DFT results

Crystal; Case; Functional; Minimum Mo–N bond length [angstrom]; Distance from Mo to its farthest bonded N neighbor [angstrom]; Δz above the uppermost heavy atom of the adsorbate-free surface [angstrom]
silanol-terminated SiO2 (α-cristobalite, (101) face) with 4.9 single ≡Si–OH sites per nm²; "Mo atom (in a molecule with no bond to the surface; bonded to 4 N) of intact adsorbed Mo(NtBu)2(NMe2)2, adsorption density 0.61 nm⁻²"; r2SCAN+rVV10; 1.74; 1.99; 2.8